First-principles data

Within PBEsol, orthorhombic NbTiGe2 in Amm2 is found to have a density of states at the Fermi level of 0.457 states/eV per atom, a mean Fermi velocity of 5.615 10⁵ m/s, a shear modulus (Hill average) of 43.82 GPa, a Young's modulus (Hill average) of 119.7 GPa, a Poisson's ratio (Hill average) of 0.366 and a longitudinal speed of sound in a polycrystal of 5.315 km/s. trigonal ordered AuGaS0.5Se1.5 in P3m1 was studied in PBE+D3(BJ) (remark: doubtful), where its density of states at the Fermi level equals 0.190 states/eV per atom. orthorhombic Sn2AgCu5 in Pmm2 was studied in r2SCAN, where its density of states at the Fermi level equals 0.243 states/eV per atom. PtNi3Al4 in P4/mmm (+0.8% biaxial strain in the (001) plane) was studied in LDA, where its density of states at the Fermi level equals 0.402 states/eV per atom.